DFT results

[DFT-r2SCAN] triclinic ordered Mg0.25Hg0.75As4 (P-1, #2): energy of formation = -0.03 eV/atom
[DFT-r2SCAN] CaTiGe2Se6 (R3): energy of formation = -0.94 eV/atom
[optB86b-vdW] Rb5O (P4/mbm): energy of formation = -0.54 eV/atom
[r2SCAN+U] rhombohedral Li2MoO6Sn (R3, #146): energy of formation = -2.06 eV/atom
[r2SCAN+U] hexagonal O3TiZr2 (P-62m, #189): energy of formation = -2.84 eV/atom
[DFT-r2SCAN] Zn5O4S (P63/mmc): energy of formation = -1.24 eV/atom
[r2SCAN+rVV10] orthorhombic CdCs2GeTe4 (Pca21, #29): energy of formation = -0.73 eV/atom
[DFT-r2SCAN] tetragonal Li2Na2NbO4 (I4/mmm, #139): energy of formation = -2.09 eV/atom